First-principles data

Calculations on C4H7NO6P2S2 [P-1] with r2SCAN+rVV10 yield a number of 2p electrons per oxygen atom in filled states of 5.0, a normalized first moment of the occupied O 2p projected density of states about the VBM of -3.60 eV, a number of 2p electrons per nitrogen atom in filled states of 3.5, a normalized first moment of the occupied N 2p projected density of states about the VBM of -6.82 eV, a number of 3p electrons per sulfur atom in filled states of 3.7 and a normalized first moment of the occupied S 3p projected density of states about the VBM of -3.59 eV. Calculations on Mg14MnBi [Amm2] with r2SCAN meta-GGA yield a number of 3d electrons per manganese atom in filled states of 5.6, a Mn 3d-band center vs. E_F (occupied states) of -3.68 eV, a number of 6s electrons per bismuth atom in filled states of 1.9, a Bi 6s-band center vs. E_F (occupied states) of -11.59 eV, a number of 6p electrons per bismuth atom in filled states of 4.6 and a Bi 6p-band center vs. E_F (occupied states) of -3.51 eV. With r2SCAN meta-GGA, we obtain for Li3CuZr2S6 [C2/m] a number of 3d electrons per copper atom in filled states of 9.8, a normalized first moment of the occupied Cu 3d projected density of states about the VBM of -1.27 eV, a number of 4d electrons per zirconium atom in filled states of 2.6, a number of 3p electrons per sulfur atom in filled states of 4.9 and a normalized first moment of the occupied S 3p projected density of states about the VBM of -3.41 eV. Calculations on Ag2HgSnI6 [P1] with r2SCAN+rVV10 yield a number of 5p electrons per tin atom in filled states of 1.7, a number of 5p electrons per iodine atom in filled states of 5.4 and a normalized first moment of the occupied I 5p projected density of states about the VBM of -2.16 eV. Calculations on TiCo6P4 [P-6m2] with r2SCAN meta-GGA yield a number of 3d electrons per titanium atom in filled states of 3.0, a Ti 3d-band center vs. E_F (occupied states) of -2.62 eV, a number of 3d electrons per cobalt atom in filled states of 7.9, a Co 3d-band center vs. E_F (occupied states) of -2.50 eV, a number of 3p electrons per phosphorus atom in filled states of 3.7 and a P 3p-band center vs. E_F (occupied states) of -5.75 eV. Calculations on Tl3UF8 [I4/mmm] with r2SCAN+U yield a number of 6s electrons per thallium atom in filled states of 1.9, a normalized first moment of the occupied Tl 6s projected density of states about the VBM of -2.49 eV, a number of 6p electrons per thallium atom in filled states of 0.4, a normalized first moment of the occupied Tl 6p projected density of states about the VBM of -4.01 eV, a number of 6d electrons per uranium atom in filled states of 1.3 and a normalized first moment of the occupied U 6d projected density of states about the VBM of -4.94 eV. Calculations on W2Cr [Cmcm] with r2SCAN meta-GGA yield a number of 5d electrons per tungsten atom in filled states of 4.9, a W 5d-band center vs. E_F (occupied states) of -3.17 eV, a number of 3d electrons per chromium atom in filled states of 5.2 and a Cr 3d-band center vs. E_F (occupied states) of -2.32 eV. With r2SCAN meta-GGA, we obtain for Hf3V8In [R3m] a number of 5d electrons per hafnium atom in filled states of 3.1, a Hf 5d-band center vs. E_F (occupied states) of -1.45 eV, a number of 3d electrons per vanadium atom in filled states of 4.0, a V 3d-band center vs. E_F (occupied states) of -1.26 eV, a number of 5s electrons per indium atom in filled states of 1.2 and an In 5s-band center vs. E_F (occupied states) of -6.44 eV. Calculations on CeRu2Ge2 [I4/mmm] with r2SCAN meta-GGA yield a number of 5d electrons per cerium atom in filled states of 2.1, a Ce 5d-band center vs. E_F (occupied states) of -2.60 eV, a number of 4f electrons per cerium atom in filled states of 1.1, a Ce 4f-band center vs. E_F (occupied states) of -0.51 eV, a number of 4d electrons per ruthenium atom in filled states of 7.4 and a Ru 4d-band center vs. E_F (occupied states) of -2.26 eV. Calculations on CsCdPuS3 [Cmcm] with r2SCAN+rVV10 yield a number of 5p electrons per cesium atom in filled states of 6.0, a normalized first moment of the occupied Cs 5p projected density of states about the VBM of -8.97 eV, a number of 4d electrons per cadmium atom in filled states of 10, a normalized first moment of the occupied Cd 4d projected density of states about the VBM of -9.21 eV, a number of 6d electrons per plutonium atom in filled states of 2.1 and a number of 5f electrons per plutonium atom in filled states of 5.3. Calculations on BaPt2Bi2 [P2_1/m] with r2SCAN+rVV10 yield a number of 6p electrons per bismuth atom in filled states of 3.5 and a Bi 6p-band center vs. E_F (occupied states) of -3.42 eV. With r2SCAN meta-GGA, we obtain for SrLaAl [Cmcm] a number of 5d electrons per lanthanum atom in filled states of 2.3, a La 5d-band center vs. E_F (occupied states) of -1.08 eV, a number of 4f electrons per lanthanum atom in filled states of 0.1, a La 4f-band center vs. E_F (occupied states) of -0.80 eV, a number of 3p electrons per aluminum atom in filled states of 2.3 and an Al 3p-band center vs. E_F (occupied states) of -1.38 eV. With r2SCAN meta-GGA, we obtain for margarite (CaAl4Si2O10(OH)2) a number of 3p electrons per aluminum atom in filled states of 0.7, a normalized first moment of the occupied Al 3p projected density of states about the VBM of -3.81 eV, a number of 1s electrons per hydrogen atom in filled states of 0.3, a normalized first moment of the occupied H 1s projected density of states about the VBM of -5.54 eV, a number of 3p electrons per silicon atom in filled states of 0.9 and a normalized first moment of the occupied Si 3p projected density of states about the VBM of -4.69 eV. With r2SCAN meta-GGA, we obtain for lead bromocarbonate [P4/mbm] a number of 6s electrons per lead atom in filled states of 1.9, a normalized first moment of the occupied Pb 6s projected density of states about the VBM of -5.86 eV, a number of 6p electrons per lead atom in filled states of 1.0, a normalized first moment of the occupied Pb 6p projected density of states about the VBM of -2.90 eV, a number of 2p electrons per carbon atom in filled states of 1.4 and a normalized first moment of the occupied C 2p projected density of states about the VBM of -6.22 eV. Calculations on BaGaUO5 [C2/c] with r2SCAN+U yield a number of 6d electrons per uranium atom in filled states of 1.6, a normalized first moment of the occupied U 6d projected density of states about the VBM of -3.83 eV, a number of 5f electrons per uranium atom in filled states of 2.5, a normalized first moment of the occupied U 5f projected density of states about the VBM of -1.53 eV, a number of 2p electrons per oxygen atom in filled states of 4.8 and a normalized first moment of the occupied O 2p projected density of states about the VBM of -2.78 eV. Calculations on SrAg3Al2 [Cmcm] with r2SCAN meta-GGA yield a number of 4d electrons per silver atom in filled states of 9.8, an Ag 4d-band center vs. E_F (occupied states) of -5.44 eV, a number of 3p electrons per aluminum atom in filled states of 2.8 and an Al 3p-band center vs. E_F (occupied states) of -2.99 eV. Calculations on Y3InTe [P2_1/m] with r2SCAN+rVV10 yield a number of 5s electrons per tellurium atom in filled states of 1.6, a Te 5s-band center vs. E_F (occupied states) of -12.59 eV, a number of 5p electrons per tellurium atom in filled states of 4.5 and a Te 5p-band center vs. E_F (occupied states) of -4.33 eV. Calculations on Sr2BiCmO6 [P21/c] with r2SCAN meta-GGA yield a Cm 5f electron count per atom (filled states) of 7.1, a mean energy of filled Cm 5f states referenced to the top of the valence band of -1.02 eV, a number of 2p electrons per oxygen atom in filled states of 5.0 and a normalized first moment of the occupied O 2p projected density of states about the VBM of -2.64 eV. Calculations on BaAgInSn2 [I4mm] with r2SCAN meta-GGA yield a number of 5p electrons per indium atom in filled states of 2.3, an In 5p-band center vs. E_F (occupied states) of -2.91 eV, a number of 5s electrons per tin atom in filled states of 1.6, a Sn 5s-band center vs. E_F (occupied states) of -7.03 eV, a number of 5p electrons per tin atom in filled states of 2.9 and a Sn 5p-band center vs. E_F (occupied states) of -2.61 eV. Calculations on TiSnTe3 [Pnma] with r2SCAN+rVV10 yield a number of 3d electrons per titanium atom in filled states of 2.7, a Ti 3d-band center vs. E_F (occupied states) of -2.50 eV, a number of 5s electrons per tin atom in filled states of 1.8, a Sn 5s-band center vs. E_F (occupied states) of -6.30 eV, a number of 5p electrons per tin atom in filled states of 2.0 and a number of 5s electrons per tellurium atom in filled states of 1.8. With r2SCAN meta-GGA, we obtain for ZnSnP4O12 [C2/c] a number of 3p electrons per phosphorus atom in filled states of 1.1, a normalized first moment of the occupied P 3p projected density of states about the VBM of -7.01 eV, a number of 2p electrons per oxygen atom in filled states of 4.9 and a normalized first moment of the occupied O 2p projected density of states about the VBM of -4.40 eV. With r2SCAN meta-GGA, we obtain for NbMoIr2 [P4/mmm] a number of 4d electrons per niobium atom in filled states of 4.2, a Nb 4d-band center vs. E_F (occupied states) of -2.85 eV, a number of 4d electrons per molybdenum atom in filled states of 5.2, a Mo 4d-band center vs. E_F (occupied states) of -2.65 eV, a number of 5d electrons per iridium atom in filled states of 7.8 and an Ir 5d-band center vs. E_F (occupied states) of -3.27 eV. Calculations on AgHfGe2O7 [C2] with r2SCAN meta-GGA yield a number of 4d electrons per silver atom in filled states of 9.4, a normalized first moment of the occupied Ag 4d projected density of states about the VBM of -2.43 eV, a number of 5d electrons per hafnium atom in filled states of 1.7, a normalized first moment of the occupied Hf 5d projected density of states about the VBM of -3.52 eV, a number of 4s electrons per germanium atom in filled states of 0.5 and a normalized first moment of the occupied Ge 4s projected density of states about the VBM of -7.47 eV. Calculations on CuRhAsO6 [Cc] with r2SCAN+U yield a number of 4p electrons per arsenic atom in filled states of 1.1, a normalized first moment of the occupied As 4p projected density of states about the VBM of -6.34 eV, a number of 2p electrons per oxygen atom in filled states of 4.9 and a normalized first moment of the occupied O 2p projected density of states about the VBM of -3.73 eV.